DFT results

When an interfacial N dangling bond backed by three Al, with F added, in Al₂O₃/Al₀.₂₅Ga₀.₇₅N(0001) (1.3 Å inside Al₀.₂₅Ga₀.₇₅N from interface 2, Al₂O₃/Al₀.₂₅Ga₀.₇₅N on the (0001̄) N face) is calculated with r²SCAN (remark: one site in one model; the site was built around H, so may be tight; a lower structure may be missing; the passivant doesn't stay bonded at the defect; the defect moves or rebonds away from this site; not checked against measurements), the passivation reaction energy (negative if exothermic) exchanging atoms with F2 molecules (Fermi level at mid-gap of Al0.25Ga0.75N) is -1.84 eV and the passivation reaction energy (negative if exothermic) from HF, releasing 1/2 H2 (Fermi level at mid-gap of Al0.25Ga0.75N) is 0.98 eV.